- Al4Sb3As [P-43m], As-site Cl (Cl_As), chemically ordered alloy: DD-RSH-CAM (remark: spin-orbit coupling matters here, and is left out) (2+/0) thermodynamic transition level above the valence band edge 0.84 eV, (2+/0) thermodynamic transition level below the conduction band edge 0.63 eV
- α-Al2O3 [R-3c], Ta in an interstitial position (Ta_i), total magnetic moment 2 μB for q = +1 and 1 μB for q = 0: HSE06 (+/0) thermodynamic transition level above the valence band edge 6.98 eV, (+/0) thermodynamic transition level below the conduction band edge 1.13 eV
- diamond cubic Si [Fd-3m], substitutional Ni (Ni_Si): r2SCAN with HSE06 band edges (remark: less sure for a partly filled d or f shell; this method missed its lab check) (+/0) thermodynamic transition level above the valence band edge 0.33 eV, (+/0) thermodynamic transition level below the conduction band edge 0.81 eV [experiment: Si (Fd-3m): defect level above the valence band 0.17 eV (single crystal, for Ni, donor, substitutional, DLTS)]
- ZrHfO4 [P21], Fe in an interstitial position (Fe_i), chemically ordered alloy: r2SCAN with HSE06 band edges (remark: a lower state may be missing; less sure for a partly filled d or f shell; the host's gap may be too narrow) (4+/3+) thermodynamic transition level above the valence band edge 1.21 eV, (4+/3+) thermodynamic transition level below the conduction band edge 4.50 eV, (3+/2+) thermodynamic transition level above the valence band edge 2.20 eV, (3+/2+) thermodynamic transition level below the conduction band edge 3.51 eV, (2+/+) thermodynamic transition level above the valence band edge 3.08 eV, (2+/+) thermodynamic transition level below the conduction band edge 2.63 eV
- monoclinic ZrO2 [P21/c], Zr-site Pd (Pd_Zr), spin state with total moment 1 μB for defect charge -1 and 0 μB for defect charge -2, metastable form of the defect at charge -1: r²SCAN (remark: this method missed its lab check) (-/2-) thermodynamic transition level above the valence band edge 1.36 eV, (-/2-) thermodynamic transition level below the conduction band edge 2.79 eV
- rhombohedral LaAlO3 [R-3c], Ca on La's site next to N on O's site, in its lowest form at each charge: r²SCAN (remark: its two charges lie on unlike sites or axes; one charge would lose its carrier to a band; not checked against measurements) (4+/3+) thermodynamic transition level above the valence band edge -0.37 eV
- cubic Sc2O3, O-site Si (Si_O): DD-RSH-CAM (remark: an unsure finite-size correction; the host's gap may be too wide) (6+/4+) thermodynamic transition level above the valence band edge 3.50 eV, (6+/4+) thermodynamic transition level below the conduction band edge 3.78 eV
- zinc-blende CdS [F-43m], Se on S's site: DD-RSH-CAM (remark: a charge may not be stable) (2+/0) thermodynamic transition level above the valence band edge 0.16 eV, (2+/0) thermodynamic transition level below the conduction band edge 2.52 eV
- La atom inserted into amorphous Al3O3N, lowest-energy site per supercell, averaged over supercells: DD-PBE0 on r2SCAN geometries (remark: not checked against measurements; a learned potential made the glass) (3+/+) thermodynamic transition level above the valence band edge 3.99 eV
- zinc-blende BAs, B-site Au (Au_B): HSE06 (remark: spin-orbit coupling matters here, and is left out; less sure for a partly filled d or f shell; a charge may not be stable) (-/2-) thermodynamic transition level above the valence band edge 1.54 eV, (-/2-) thermodynamic transition level below the conduction band edge 0.29 eV
- AlGa7As8 [F-43m], Ga-site Mn (Mn_Ga), ordered-alloy cell, site 4a, As coordination number 4, mean interatomic distance to these As atoms 2.46 Å: HSE06 (remark: spin-orbit coupling matters here, and is left out; may be too deep; less sure for a partly filled d or f shell; this method missed its lab check) (0/-) thermodynamic transition level above the valence band edge 0.28 eV, (0/-) thermodynamic transition level below the conduction band edge 1.20 eV
- Zn7MgSe8 [F-43m], Se-site F (F_Se), ordered alloy, 16e site, first shell of 3 Zn and 1 Mg atoms, mean neighbour distance 2.47 Å: r2SCAN with HSE06 band edges (remark: the host's gap may be too narrow; this method missed its lab check) (+/-) thermodynamic transition level above the valence band edge 2.08 eV, (+/-) thermodynamic transition level below the conduction band edge 0.42 eV
- Nb adatom on a freestanding 2H-MoS2 monolayer: rev-vdW-DF2 (remark: the same atoms are lower as another defect; such values missed their lab check) (+/0) thermodynamic transition level above the valence band edge 0.72 eV, (+/0) thermodynamic transition level below the conduction band edge 1.01 eV, absolute (+1/0) transition level (vacuum level = 0) -5.44 eV, (0/-) thermodynamic transition level above the valence band edge 1.93 eV, (0/-) thermodynamic transition level below the conduction band edge -0.20 eV, absolute (0/-1) transition level (vacuum level = 0) -4.23 eV
- C [Fd-3m], substitutional S (S_C), total magnetic moment 0 μB for q = +2 and 1 μB for q = +1: HSE06 (2+/+) thermodynamic transition level above the valence band edge 2.47 eV, (2+/+) thermodynamic transition level below the conduction band edge 2.82 eV
- rock-salt PbSe [Fm-3m], interstitial Mo: r2SCAN+rVV10 with HSE06 band edges (remark: a lower state may be missing; spin-orbit coupling matters here, and is left out; less sure for a partly filled d or f shell; a charge may not be stable; this method missed its lab check) (4+/3+) thermodynamic transition level above the valence band edge 0.35 eV, (4+/3+) thermodynamic transition level below the conduction band edge 0.37 eV, (3+/2+) thermodynamic transition level above the valence band edge 0.46 eV, (3+/2+) thermodynamic transition level below the conduction band edge 0.26 eV
- galena (PbS) [Fm-3m], Pt on Pb's site: HSE06 (remark: spin-orbit coupling matters here, and is left out; less sure for a partly filled d or f shell; this method missed its lab check) (0/2-) thermodynamic transition level above the valence band edge 0.39 eV, (0/2-) thermodynamic transition level below the conduction band edge 0.41 eV
- an adatom of Ni on free-standing monolayer GeS (puckered): r2SCAN+rVV10+SOC (remark: an unsure charge correction; such values missed their lab check) (-/2-) thermodynamic transition level above the valence band edge 1.97 eV, (-/2-) thermodynamic transition level below the conduction band edge -0.02 eV, absolute (-1/-2) transition level (vacuum level = 0) -3.36 eV
- zinc-blende CdTe, Zn in an interstitial position (Zn_i): HSE06 (remark: a lower state may be missing; spin-orbit coupling matters here, and is left out; this method missed its lab check) (2+/0) thermodynamic transition level above the valence band edge 1.27 eV, (2+/0) thermodynamic transition level below the conduction band edge 0.31 eV
- ZnMgSe2 [P-4m2], Zn-site Bi (Bi_Zn), chemically ordered alloy: DD-RSH-CAM (remark: spin-orbit coupling matters here, and is left out) (+/0) thermodynamic transition level above the valence band edge 2.65 eV, (+/0) thermodynamic transition level below the conduction band edge 1.10 eV, (0/-) thermodynamic transition level above the valence band edge 3.11 eV, (0/-) thermodynamic transition level below the conduction band edge 0.65 eV
- beta-Ga2O3 [C2/m], Li on Ga's site next to a vacancy of O, on the Ga site with 6 O neighbours at a mean 2.00 Å and the O site with 3 Ga neighbours at a mean 1.87 Å, net spin 1 μB at charge -1 and 0 μB at charge -2, in a metastable form at charge -1: r²SCAN (remark: one charge is never the lowest (negative U); this method missed its lab check) (-/2-) thermodynamic transition level above the valence band edge 1.72 eV, (-/2-) thermodynamic transition level below the conduction band edge 1.30 eV
- cubic GaAs, S–vacancy defect pair (S_As–V_Ga), minimum-energy configuration at every charge state: HSE06 (-/2-) thermodynamic transition level above the valence band edge 0.50 eV, d(ET − EV)/dp, -1/-2 level -10 meV/GPa, pressure coefficient of the energy separation from the (-1/-2) level up to the CBM 127 meV/GPa
- Si_W–V_Se complex in free-standing monolayer 2H-WSe2: HSE06 (remark: such values missed their lab check) (+/0) thermodynamic transition level above the valence band edge 0.17 eV, (+/0) thermodynamic transition level below the conduction band edge 1.91 eV, absolute (+1/0) transition level (vacuum level = 0) -5.31 eV, (0/-) thermodynamic transition level above the valence band edge 1.20 eV, (0/-) thermodynamic transition level below the conduction band edge 0.87 eV, absolute (0/-1) transition level (vacuum level = 0) -4.27 eV
- Si2N2O [Cmc21], Si-site Bi (Bi_Si), spin state with total moment 1 μB for defect charge -2 and 0 μB for defect charge -3, metastable form of the defect at charge -2: HISS (remark: it has rearranged away from the named sites; one charge is never the lowest (negative U); the same atoms are lower as another defect; this method missed its lab check) (2-/3-) thermodynamic transition level above the valence band edge 5.96 eV, (2-/3-) thermodynamic transition level below the conduction band edge 1.46 eV
- TiZrPb2O6 [R3m], Ti-site Ir (Ir_Ti): G₀W₀@r2SCAN + r2SCAN relaxation energies (remark: spin-orbit coupling matters here, and is left out; less sure for a partly filled d or f shell; the host's gap is unsure; not converged with the cell's size; not checked against measurements) (0/-) thermodynamic transition level above the valence band edge 1.95 eV
- substrate-free 1L-GaSe with one adsorbed Sb atom: r2SCAN+rVV10 (remark: the same atoms are lower as another defect; such values missed their lab check) (0/-) thermodynamic transition level above the valence band edge 2.53 eV, (0/-) thermodynamic transition level below the conduction band edge 0.06 eV, absolute (0/-1) transition level (vacuum level = 0) -3.55 eV
- zinc-blende ZnS, S-site P (P_S), total magnetic moment 1 μB for q = +2 and 0 μB for q = +1: DD-r2SCAN (remark: one charge is never the lowest (negative U)) (2+/+) thermodynamic transition level above the valence band edge 0.27 eV, (2+/+) thermodynamic transition level below the conduction band edge 3.66 eV
- 4H-SiC [P63mc], Si on C's site next to vanadium (V, which isn't a vacancy) on Si's site, in its lowest form at each charge: r²SCAN (remark: not checked against measurements) (0/-) thermodynamic transition level above the valence band edge 1.93 eV, d(ET − EV)/dp, 0/-1 level 9 meV/GPa, pressure coefficient of the energy separation from the (0/-1) level up to the CBM -7 meV/GPa
- normal spinel Al2MgO4, O-site Se (Se_O): r2SCAN with HSE06 band edges (remark: an unsure finite-size correction; a charge may not be stable; the host's gap may be too narrow) (4+/3+) thermodynamic transition level above the valence band edge 1.18 eV, (4+/3+) thermodynamic transition level below the conduction band edge 6.00 eV, (3+/2+) thermodynamic transition level above the valence band edge 1.19 eV, (3+/2+) thermodynamic transition level below the conduction band edge 5.99 eV
- hafnon (HfSiO4), Hf-site Ti (Ti_Hf), total magnetic moment 1 μB for q = -1 and 2 μB for q = -2: DD-r2SCAN (-/2-) thermodynamic transition level above the valence band edge 6.94 eV, (-/2-) thermodynamic transition level below the conduction band edge 1.64 eV
- BiSbTe3 [P2/m], Te-site B (B_Te), ordered-alloy host, defect on the 2n Wyckoff position with 1 Sb and 2 Bi neighbours (mean distance 3.04 Å): DD-RSH-CAM (remark: an unsure finite-size correction; spin-orbit coupling matters here, and is left out; a charge may not be stable; this method missed its lab check) (-/3-) thermodynamic transition level above the valence band edge 0.40 eV, (-/3-) thermodynamic transition level below the conduction band edge 0.08 eV
- wurtzite BeO [P63mc], Ir on Be's site: G₀W₀@r2SCAN + r2SCAN relaxation energies (remark: spin-orbit coupling matters here, and is left out; less sure for a partly filled d or f shell; an unsure finite-size correction; the host's gap may be too narrow; not converged with the cell's size; not checked against measurements) (3+/2+) thermodynamic transition level above the valence band edge 1.56 eV, (2-/3-) thermodynamic transition level above the valence band edge 8.34 eV, (3-/5-) thermodynamic transition level above the valence band edge 9.62 eV
- stibnite (Sb2S3), Sb-site Ba (Ba_Sb), 4c Wyckoff site, 6 S neighbors, mean distance 2.84 Å: DD-RSH-CAM (remark: this method missed its lab check) (+/-) thermodynamic transition level above the valence band edge 0.48 eV, (+/-) thermodynamic transition level below the conduction band edge 1.33 eV